Calculations on the reaction Rh(C2H4)2(Cp)* → Rh(C2H4)2* + (Cp)* on Rh(111) precovered with 3.8 NH per nm² (1.57 nm² cell) with harmonic transition-state theory on optB88-vdW//rev-vdW-DF2 (remark: the same calculation in rev-vdW-DF2 missed its lab check on clean surfaces' barriers; only an estimate, as no saddle converged; may be too fast, as any rise to the separated fragments isn't counted) yield a decadic logarithm of the forward rate coefficient in s⁻¹ at 200 °C of 3.3, a decadic logarithm of the forward rate coefficient in s⁻¹ at 300 °C of 4.9 and a decadic logarithm of the forward rate coefficient in s⁻¹ at 400 °C of 6.0.